DFT results

Formula; Space group; System; Theory; Remark; Quadrupole coupling eQVzz/h of ⁶⁹Ga [MHz]; Net spin on the atom (in its Voronoi cell) [electrons]
monoclinic Ga2O3; -; O-site N, charge 0, spin 1/2, on the O site with 3 Ga at a mean 1.87 Å, about Cs symmetry, nucleus: Ga with 6 O at 1.94 to 2.09 Å, 3.47 Å from the atom with the most spin; PBEsol on HSE06 geometries; -; 9.83; -0.001
wurtzite GaN; P63mc; Fe on Ga's site, charge 0, spin 5/2, about C3v symmetry, nucleus: Ga with 4 N at 1.95 to 1.96 Å, 5.19 Å from the atom with the most spin; r²SCAN on HSE06 geometries; -; 2.61; 0.000
InGaZnO4; P2/m; vacancy of In, Ga and Zn ordered in rows, charge -1, spin 1, on the In site with 6 O at a mean 2.19 Å, about C2h symmetry, nucleus: Ga with 5 O at 1.86 to 2.21 Å, 3.97 Å from the atom with the most spin, mean of 4 alike; r²SCAN on HSE06 geometries; this charge is never the stable one; -9.58; 0.000